With r2SCAN on HSE06 geometries, we obtain for interstitial W in zinc-blende GaAs in F-43m (charge +3, spin 3/2, about Td symmetry, nucleus: As with 4 Ga at 2.45 to 2.47 Å, 6.33 Å from the atom with the most spin, mean of 24 alike) (remark: the isotropic part lacks core polarization; in a test radical the isotropic part was over 25% off the all-electron value) an isotropic part of the ⁷⁵As hyperfine interaction of 0.71 MHz and a ⁷⁵As anisotropic HFCC (A∥ − A_iso)/2 of 0.43 MHz.